DFT results

Q: What does rev-vdW-DF2 on r²SCAN+rVV10 geometries give for one Ta atom on free-standing pristine monolayer 1T-HfSe2 (remark: the same calculation in r2SCAN+rVV10 missed its lab check; may not be converged)?
A: The Eb at the lowest-energy site, relative to the free atom (positive = bound) is 5.20 eV and the transition-state energy relative to the isolated atom, for passage through the sheet is -3.90 eV.